Calculated properties

chalcopyrite zinc tin antimonide, +3.6% biaxial strain in the (001) plane; r2SCAN; energy relative to the unstrained cell 16.95 meV/atom; mean in-plane stress, positive in tension 2.292 GPa